Simulation summary

SCAN run on Cu3VSSe3 (R3m) finished: formation energy = -0.59 eV atom⁻¹
DFT-LDA run on VOF (vanadium(III) oxyfluoride) (#92), (001) surface, 6.1 Å thick film finished: density of states within about 0.2 eV of the Fermi energy = 0.485 states/eV per atom, spin polarization ratio near the Fermi energy = 100 %, largest single-site spin moment (m_max) = 2.183 μ_B